DFT results

isolated Al adatom on clean β-Si3N4(0001) | rev-vdW-DF2 (remark: the same calculation in r2SCAN+rVV10 missed its lab check on barriers; it lies within the top layers, so is no ordinary adatom; the surface is metastable, as it has a lower form) | adatom migration barrier for hopping in the most favorable direction: 1.369 eV